Calculated properties

formula  space group  case  method  remark  result
CaScSi3O8(OH)  P-1  -  r2SCAN  -  ion-clamped dielectric constant 2.87; ionic dielectric constant ε_ion 5.14; refractive index (RI) 1.69; optical anisotropy Δn 0.044; normal-incidence reflectivity from ε∞ 0.066; electronic dipole polarizability 15.9 Å³ per formula unit
SnAgY  #186  holes  r2SCAN with spin–orbit coupling  The undoped crystal's own electrons and holes change the coefficient by 10 μV/K or more up to 10²⁰ per cm³ at 300 K, up to 10²⁰ at 600 K and up to 10²¹ at 900 K, and the second set's often at heavier doping and lower temperature too. Those values, of which some even have their sign reversed, hang on the overlap, and on giving electrons and holes the same relaxation time. r2SCAN can close a real gap. HSE06 gives these bands no gap  Seebeck coefficient at 600 K and a carrier concentration of 1e+18 cm⁻³ -26 μV K⁻¹; Seebeck coefficient at 600 K and a carrier concentration of 1e+19 cm⁻³ -26 μV K⁻¹; Seebeck coefficient at 600 K and a carrier concentration of 1e+20 cm⁻³ -24 μV K⁻¹; Seebeck coefficient at 600 K and a carrier concentration of 1e+21 cm⁻³ 24 μV K⁻¹
Zn2Ca  #194  -  r2SCAN  -  rate of change of the top mode's frequency with pressure 5.1 cm-1/GPa; Grüneisen constant of the highest-frequency vibration 1.31; γ_min for phonon modes with ω ≥ 50 cm-1 1.27; bulk modulus of elasticity 54 GPa
ordered PbZr0.5Ti0.5O3  #99  -  r2SCAN  signs depend on the cell's orientation  frequency-doubling coefficient d31 -12.1 pm/V; frequency-doubling coefficient d33 -0.47 pm/V
SrSnP2O8  #15  electrons  HSE06 with spin–orbit coupling  -  Seebeck coefficient at 600 K and a carrier concentration of 1e+18 cm⁻³ -529 μV K⁻¹; Seebeck coefficient at 600 K and a carrier concentration of 1e+19 cm⁻³ -332 μV K⁻¹; Seebeck coefficient at 600 K and a carrier concentration of 1e+20 cm⁻³ -152 μV K⁻¹; Seebeck coefficient at 600 K and a carrier concentration of 1e+21 cm⁻³ -44 μV K⁻¹
In2Se3  #167  -  r2SCAN+rVV10  -  one-dimensional rms displacement of In atoms at 0 K 0.043 angstrom; one-dimensional rms displacement of Se atoms at 0 K 0.043 angstrom
A15 PtMo3  #223  -  PBEsol with spin–orbit coupling  -  relative increase in electrical resistivity with temperature at 300 K 0.35 % per K; electrical resistivity at 77 K 12 μΩ cm; ρ_wire (8 nm, 300 K, best of three axes) 73 μΩ cm; current-weighted average electron MFP ⟨ℓ⟩ at 300 K 1.8 nm; Drude momentum relaxation time at 300 K 3.5 fs; Wiedemann–Franz estimate of κe at T = 300 K 11 W/mK
TiZn2F8  #12  holes  HSE06 with spin–orbit coupling  -  Seebeck coefficient at 300 K and a carrier concentration of 1e+18 cm⁻³ 768 μV K⁻¹; Seebeck coefficient at 300 K and a carrier concentration of 1e+19 cm⁻³ 570 μV K⁻¹; Seebeck coefficient at 300 K and a carrier concentration of 1e+20 cm⁻³ 372 μV K⁻¹; Seebeck coefficient at 300 K and a carrier concentration of 1e+21 cm⁻³ 174 μV K⁻¹
LaCrSeO6  P-31c  -  r2SCAN+U  -  average phonon frequency of the La atoms 119 cm-1; average phonon frequency of the Cr atoms 333 cm-1; average phonon frequency of the Se atoms 325 cm-1; average phonon frequency of the O atoms 462 cm-1
open-framework Si (Si24)  -  electrons  HSE06 with spin–orbit coupling  -  (PF/τ)_max (300 K) 16 ×10¹⁰ W/(m K² s); (PF/τ)_max (600 K) 36 ×10¹⁰ W/(m K² s); (PF/τ)_max (900 K) 66 ×10¹⁰ W/(m K² s)
Bi2Mn2Ba2O  #194  -  r2SCAN+rVV10  without LO-TO splitting  maximum zone-center phonon frequency (no LO-TO splitting) 619 cm-1
Cu2InBS4  I-4  -  r2SCAN with spin–orbit coupling  -  a-axis electrical conductivity per relaxation time σ/τ of the undoped material at 900 K 0.0010 ×10¹⁸ per Ω m s; σc/τ (undoped, 900 K) 0.00090 ×10¹⁸ per Ω m s